Within DFT-LDA, the (010) surface of ordered AgCl$_{0.5}$Br$_{0.5}$ in Fmm2, #42 (thickness t = 11.8 Å) (remark: doubtful: it includes the strain energy of another functional's geometry) is found to have a γ$_{surf}$ of 0.17 J/m2. Within PET-OMAD-S (machine-learned potential), the (100) surface of Pd$_{4}$AgSn in C2/m, #12 (thickness t = 16.8 Å) is found to have a γ$_{surf}$ of 1.59 J/m2. Within hybrid DFT (HSE06), the (10$\bar{1}$0) surface of Ca$_{3}$IrIn$_{3}$Ge$_{2}$ in P$\bar{6}$2m, #189 (thickness t = 12.6 Å) (remark: doubtful: it includes the strain energy of another functional's geometry) is found to have a γ$_{surf}$ of 0.91 J/m2. Within PET-OMat-S (machine-learned potential), the (010) surface of PdNiGeSi in Pmc2$_{1}$, #26 (thickness t = 11.8 Å) is found to have a γ$_{surf}$ of 1.35 J/m2. The (001) surface of WRu$_{2}$ in I4$_{1}$/amd, #141 (thickness t = 11.7 Å) was studied in r²SCAN+rVV10 (remark: doubtful: it includes the strain energy of another functional's geometry), where its γ$_{surf}$ equals 3.81 J/m2. Within DFT (r2SCAN), the (101) surface of Tl$_{2}$SeCl$_{2}$Br$_{4}$ in I4/m, #87 (thickness t = 5.8 Å) (remark: doubtful: it includes the strain energy of another functional's geometry) is found to have a γ$_{surf}$ of 0.06 J/m2. The (110) surface of Zr2CoGe in P21/m (9.0 Å film) was studied in WC (remark: doubtful: it includes the strain energy of another functional's geometry), where its γ$_{surf}$ equals 2.29 J/m2. The (11$\bar{2}$0) surface of LaYSeS in R3m, #160 (thickness t = 16.1 Å) was studied in mBEEF (remark: doubtful: it includes the strain energy of another functional's geometry), where its γ$_{surf}$ equals 0.93 J/m2. The (11-20) surface of MgCd2Hg2Te5 in R3m (6.9 Å film) was studied in r²SCAN+D4 (remark: doubtful: it includes the strain energy of another functional's geometry), where its γ$_{surf}$ equals 0.34 J/m2. The (010) surface of SrYAgSTe2 in Cmcm (7.1 Å film) was studied in DFT (PBEsol), where its γ$_{surf}$ equals 0.56 J/m2. The (100) surface of Cu$_{2}$AlTeSe$_{2}$ in Cmc2$_{1}$, #36 (thickness t = 11.8 Å) was studied in HISS (remark: doubtful: it includes the strain energy of another functional's geometry), where its γ$_{surf}$ equals 0.29 J/m2. Within r²SCAN+SOC, the (001) surface of ZrPtGe in Pnma, #62 (thickness t = 3.8 Å) is found to have a γ$_{surf}$ of 1.95 J/m2.